Within DFT-HSE06, BBi<sub>3</sub>In<sub>2</sub> in Cm, monoclinic is found to have a min. optical phonon freq. at Γ (imag. as negative) of 11.55 cm-1.